First-principles data

| Crystal | Space group | Case | Method | Remark | Result |
|---|---|---|---|---|---|
| NbB₂ | P6₃/mmc, No. 194 | constrained to the WB₂ lattice | r2SCAN meta-GGA | - | DOS within ~0.4 eV of E_F 0.116 states/eV per atom; C13 243.7 GPa; C33 788.2 GPa; C44 297.2 GPa |
| 1T-SnSe₂ | P3̄m1, No. 164 | (101̄0) biaxial strain, ε = +0.75% | r2SCAN+D3(BJ) | - | m_h* (harmonic average over directions) 1.065 m_0; E(ε) − E(0) 0.587 meV per atom; ⟨σ_∥⟩ (tension positive) 0.534 GPa |
| EuHg | Pm3̄m, No. 221 | - | HSE06 hybrid DFT | - | bulk modulus K 31 GPa |
| D03 Fe₃Ge | - | non-spin-polarized | DFT (PBEsol) | - | DOS within ~0.2 eV of E_F 3.099 states/eV per atom; avg. Fermi velocity v_F 1.014 10⁵ m/s; energy relative to the ferromagnetically initialized state 335.7 meV per Fe atom |
| C₆H₂₂Br₄N₂Sn | P1̄, No. 2 | pressure: 3 GPa | EV93 | - | electron effective mass m* 1.36 m_0 |
| C₆H₁₀S₂ | P2₁/c, No. 14 | +1.5% (001) biaxial strain, out-of-plane dimension fixed | HSE06+D3 | - | theoretical band gap 4.8 eV |
| Ru₄Si₃Ge | R3, No. 146 | uniaxial strain ε = +1.2% along [11̄00] | HSE06 hybrid DFT | - | volume per atom 13 Å3/atom |
| K₃Rb₃H₄Cl₂ | C2, No. 5 | - | DFT (PBEsol) | - | lowest optical phonon frequency at Γ (imaginary shown as negative) 45.35 cm^-1; ε_∞ (isotropic average) 2.678; zero-frequency electronic refractive index (directional average) 1.637 |
| Pb3ZrTiRuO9 | Amm2 | - | r2SCAN meta-GGA | - | volume per atom 13 Å3/atom |
| Nb₅W₄Co | P4/mmm, No. 123 | (100) biaxial strain, ε = -1.5% | r2SCAN meta-GGA | not the ground state; doubtful | volume per atom 16 Å3/atom |
| BaMo₂O₄ | I4₁/amd, No. 141 | - | DFT (PBEsol) | - | maximum local spin moment 1.179 Bohr magnetons |
| CS₂ | Pbcn, No. 60 | - | HSE06+D3 | - | volume per atom 30 Å3/atom |